Simulation summary

Task: estimate the r2SCAN result for an O atom (bonded to 1 In, 1 Ga and 1 Zn; 3.56 Å from the defect) at an O vacancy holding one H (charge -1; as H on metal; the missing O was bonded to 2 In, 1 Ga and 1 Zn; nearest metals In at 1.3 Å, In at 2.1 Å, Ga at 2.3 Å, Zn at 2.7 Å and Ga at 3.4 Å) in a-InGaZnO₄ cooled at a rate of 3 × 10¹² K/s (remark: such values missed their lab check; a learned potential made the glass; metals trap two of the electrons, and in HSE06 such forms are almost never as stable as charge +1).
Answer: quadrupole coupling C_Q of ¹⁷O 5.12 MHz and field-gradient asymmetry η 0.43

Task: estimate the HSE06 on r2SCAN geometries result for an O atom (bonded to 1 In, 1 Ga and 1 Zn; 3.69 Å from the defect) at interstitial H (charge -1; as a hydroxyl; nearest metals Zn at 2.2 Å, Ga at 2.5 Å, Ga at 2.7 Å, In at 2.8 Å and Ga at 3.0 Å) in amorphous indium gallium zinc oxide with an atomic ratio of In:Ga:Zn = 1:3:2 (remark: such values missed their lab check; a learned potential made the glass; it may ionize in a larger cell; metals trap two of the electrons, and in HSE06 such forms are almost never as stable as charge +1; includes a lasting rearrangement of the glass).
Answer: quadrupole coupling C_Q of ¹⁷O 2.67 MHz

Task: estimate the r2SCAN result for an O atom (bonded to 2 In and 2 Zn; 3.52 Å from the defect) at interstitial H (charge -1; as H on metal; nearest metals In at 1.8 Å, In at 2.0 Å, In at 2.8 Å, In at 3.0 Å and In at 3.4 Å) in amorphous indium gallium zinc oxide with an atomic ratio of In:Ga:Zn = 3:1:2 (remark: such values missed their lab check; a learned potential made the glass; usually not the lowest form at this charge; includes a lasting rearrangement of the glass).
Answer: quadrupole coupling C_Q of ¹⁷O -1.62 MHz and field-gradient asymmetry η 0.65

Q: What does LAK on r2SCAN geometries give for an O atom (bonded to 4 In; 3.62 Å from the defect) at interstitial H (charge -1; as a hydroxyl; nearest metals Zn at 2.0 Å, In at 2.4 Å, In at 2.7 Å, In at 2.7 Å and In at 3.0 Å) in a-InZnO (In:Zn = 1:1) (remark: such values missed their lab check; a learned potential made the glass; metals trap two of the electrons, and in HSE06 such forms are almost never as stable as charge +1; the sign means little, as η is near 1)?
A: The quadrupole coupling C_Q of ¹⁷O is 2.55 MHz.